Calculated properties

Formula	Space group	System	Theory	Remark	Result
isolated Mo adatom on Cu(111) whose top layer contains Sn at a fraction of 1/4	-	-	r²SCAN+rVV10	this method missed its lab check on metal adatoms; functionals disagree on its spin; the added element's arrangement is assumed	energy of adsorption from the free atom (negative for stable adsorption) -2.712 eV
gaseous NbI3⁻	-	quartet, anion of: niobium triiodide	PBE0-D3(BJ)//ωB97X-D3(BJ)	the doublet is spin-contaminated, so the true gap may differ much	ΔE_elec (doublet − quartet) 0.59 eV
CH3CO adsorbed on Rh(111) precovered with 6.0 CH3C per nm²	-	1.01 nm² cell	optB88-vdW//rev-vdW-DF2	the same calculation in rev-vdW-DF2 missed its lab check on clean surfaces	formation energy referenced to gas-phase CH4, H2O and H2 1.57 eV; ΔE_ads relative to the clean surface (positive = weaker adsorption) 0.22 eV
amorphous SiO2 with 2.1 OSiMe3 and 2.1 OH per nm²	-	Ru atom (in O4Ru; bonded to 4 O) of reacted RuO4 (turned into CH3O4Ru (with CH3 from the slab, on Si)), coverage 0.69 per nm²	r²SCAN on r²SCAN+rVV10 geometries	one small patch, and a learned potential made the glass; the surface is metastable, as it has a lower form; other products may be lower	ground-state Bader charge of Ru 1.91 e
4H-SiC	P63mc	interstitial B, 4H polytype, charge +2, spin 1/2, about C3v symmetry, nucleus: C with 4 Si at 1.87 to 1.90 Å, 4.49 Å from the atom with the most spin, mean of 3 alike	HSE06	-	A(¹³C) principal value (smallest in magnitude) 9.37 MHz; ¹³C hyperfine tensor eigenvalue with the second-largest absolute value 9.46 MHz; principal ¹³C hyperfine coupling constant of largest magnitude 12.4 MHz; core polarisation term of the ¹³C isotropic HFCC -0.80 MHz
cyclo[CH2CH2CH2CH2CH2CH2CHCH] adsorbed on Ir(211)	-	-	detailed balance with unit sticking on r²SCAN+rVV10//rev-vdW-DF2	the same calculation in rev-vdW-DF2 missed its lab check on binding energies	base-10 logarithm of the desorption rate constant in s⁻¹ at 200 °C -11.6; base-10 logarithm of the desorption rate constant in s⁻¹ at 300 °C -6.4; base-10 logarithm of the desorption rate constant in s⁻¹ at 400 °C -2.8
rutile-structured TiO2	-	(110) film at +2% biaxial strain, space group Ima2, the ideal rutile cell's axes a ≤ b, single domain at 0 K and fixed strain	PBEsol	the same calculation in r2SCAN+rVV10 missed its lab check; functionals disagree on how polar it is; the cell is polar, so this may be a frozen ferroelectric's response; undoped rutile TiO2 comes out much too soft	out-of-plane dielectric constant between fields of ±1 MV/cm 138; change in out-of-plane polarization from 0 to 1 MV/cm 12.13 μC cm⁻²; ESD (1 MV/cm, field normal to film) 5.86 J/cm³
TaSn2	Fddd	r2SCAN structure, axes a < b < c	r2SCAN	-	resistivity–mean free path product for transport along a, constant-λ approximation 18.9 ×10⁻¹⁶ Ω m²; b-axis ρ₀λ figure of merit in the constant-mean-free-path approximation 15.1 ×10⁻¹⁶ Ω m²; ρ₀λ product along c (constant mean free path approximation) 23.5 ×10⁻¹⁶ Ω m²; ρλ product (constant mean free path, from the direction-averaged conductivity) 18.6 ×10⁻¹⁶ Ω m²
the gas-phase reaction Ru(allyl)2(cod) → Ru(allyl)2 + cod	-	cod: 1,5-cyclooctadiene	CCSD(T)//PBE0-D3(BJ)	not checked against measurements; a ground state's spin is unsure	bond dissociation enthalpy at 298 K 259.2 kJ/mol
gaseous IrF3(OH)	-	name: trifluoro(hydroxo)iridium	B2GP-PLYP-D3(BJ)//ωB97X-D3(BJ)	not checked against measurements	VEA 3.47 eV; electron affinity E(optimized neutral) − E(optimized anion) 3.78 eV; anion vertical electron detachment energy (VEDE) 4.12 eV
orthorhombic TiSi (titanium monosilicide)	Pnma, orthorhombic	(111) surface, outer planes as cut: Ti/Si/Ti/Ti at depths of 0.0/0.1/0.4/0.7 Å, axes: 6.5 × 3.6 × 5.0 Å	optB88-vdW//rev-vdW-DF2	not checked against measurements	work function Φ 4.12 eV
the gas-phase reaction Hf(tBu)Cl3 → HfHCl3 + Me2C=CH2	-	-	transition-state theory on CCSD(T)//PBE0-D3(BJ)	not checked against measurements	log10(k∞/s⁻¹) at 200 °C -1.6; log10(k∞/s⁻¹) at 300 °C 1.0; log10(k∞/s⁻¹) at 400 °C 2.9
beta-Ga2O3	C2/m	Te on O's site, on the O site with 4 Ga neighbours at a mean 2.01 Å, net spin 0 μB at charge +6 and 1 μB at charge +5, in a metastable form at charge +5	DD-r²SCAN	it has rearranged away from the named sites; the same atoms are lower as another defect; one charge is never the lowest (negative U); an unsure charge correction	mass-weighted displacement ΔQ between charge states +6 and +5 4.90 amu^½ Å; largest shift in atomic position between the relaxed +6 and +5 charge states 0.64 Å
second intermediate in the aqueous oxidation of the Si-Si bond of Si(SiH3)F2-SiH3 (a cluster model of silicon) by HO2⁻	-	3 further explicit waters, etchant at 1 mol/L, multistep oxidation; at this point: with the bond whole	B3LYP-D4/C-PCM	-	length of the Si–Si bond to the leaving group 2.374 Å
Ru(0001) surface carrying 7.9 adsorbed fluorine atoms per nm², with no termination before adsorption	-	0.76 nm² cell	r²SCAN+rVV10	from a provisional projection	average ICOHP(F–Ru) (added F at fcc site, bound to 3 Ru) -1.44 eV; average ICOBI(F–Ru) (added F at fcc site, bound to 3 Ru) 0.17
elementary step TaBr3* + * → TaBr2* + Br* on Al3Ta(110) with Al termination	-	-	RPBE//rev-vdW-DF2	this method puts whole depositions too far uphill	energy change of the surface reaction, each species adsorbed on its own -0.21 eV
interstitial H in amorphous In-Ga-Zn oxide (In:Ga:Zn = 3:1:1)	-	168-atom sample no. 1, Fermi level at the conduction band minimum, against ½H2	HSE06	a learned potential made the glass; not checked against measurements	defect formation energy at the lowest-energy site, q = +1 -1.28 eV; formation energy at the most stable site in charge state -1 (hydride only at charge -1) 0.96 eV
SiBr3(ads) → SiBr2(ads) + Br(ads) on C54-TiSi2(131) (Si/Ti termination, a < b < c)	-	-	optB88-vdW//rev-vdW-DF2	the same calculation in rev-vdW-DF2 missed its lab check; a reactant or product has no intact minimum; further bonds break past the saddle	intrinsic activation energy of the surface step, from the adsorbed reactant 0.04 eV
amorphous InGaZnO4 generated with a cooling rate of 270 K/ps	-	O atom (bonded to 1 Ga and 2 Zn at 1.78 to 1.93 Å), defect-free, quenched sample 1	LAK on r²SCAN geometries	such values missed their lab check; a learned potential made the glass	¹⁷O quadrupole coupling constant (C_Q) 4.94 MHz
cubic indium phosphide	F-43m, cubic	point defect Ge_P, charge -1, no free-carrier scattering, 1e20 defects/cm³	PBEsol (partly with r²SCAN force constants) + T-matrix and Boltzmann transport	the same calculation in r2SCAN missed its lab check on dopants that give free carriers	mean phonon-defect scattering rate at 0.5 THz (mass perturbation only) 0.0080 ns⁻¹; mean phonon-defect scattering rate at 1 THz (mass perturbation only) 0.20 ns⁻¹; mean phonon-defect scattering rate at 1.5 THz (mass perturbation only) 2.9 ns⁻¹; mean phonon-defect scattering rate at 2 THz (mass perturbation only) 4.4 ns⁻¹; mean phonon-defect scattering rate at 3 THz (mass perturbation only) 0.56 ns⁻¹
O interstitial at the coincidence-lattice interface between C54 TiSi2(001) and Ti-terminated TiN(111)	-	one solute atom per 1.38 nm², matched at 7:19 surface cells, rotated by 4.2°, TiN strained by -3.1% and -3.6%, with a the shortest axis and c the longest	r2SCAN	not checked against measurements; an idealized interface, with no sites tried inside the TiN; may not be fully relaxed; the host has moments that may be an artifact; the interface was relaxed in a higher electronic state	lowest segregation energy relative to an interstitial site in bulk TiSi2 (negative = favored) -2.77 eV
the reaction Al(CH3CH(CH2)CH3)2* + CoCl2* → Al(CH3CH(CH2)CH3)2Cl* + CoCl* on Al/Co-terminated CoAl(110)	-	-	harmonic transition-state theory on r²SCAN+rVV10//rev-vdW-DF2	the same calculation in rev-vdW-DF2 missed its lab check on barriers; the energy of spin polarization is rev-vdW-DF2's; the program warned about an electronic state; may be too high, as its change with spin is borrowed; the barrier may be too low, as DFT didn't follow the whole path; the slab's lower magnetic state isn't used	base-10 logarithm of the per-site forward rate constant in s⁻¹ at 200 °C and unit coverages 5.9; base-10 logarithm of the per-site forward rate constant in s⁻¹ at 300 °C and unit coverages 7.1; base-10 logarithm of the per-site forward rate constant in s⁻¹ at 400 °C and unit coverages 8.0; lg(k_rev/s⁻¹) at 300 °C, site-normalised, unit coverages 6.6
CO⁺ + Cr(CO) + 2e⁻ fragmentation channel of gas-phase Cr(CO)2 under electron impact	-	-	ωB97M-V//ωB97X-D3(BJ)	not checked against measurements; spin-contaminated	minimum energy thermochemically required for the reaction at 0 K 14.66 eV
decomposition of adsorbed Rh(cyclo[CCHCHCHCH]) to an adsorbed rhodium atom and adsorbed cyclo[CCHCHCHCH] on the RhAl(110) surface terminated by both aluminum and rhodium	-	-	RPBE//rev-vdW-DF2	this method puts whole depositions too far uphill	energy change of the surface reaction, each species adsorbed on its own 0.68 eV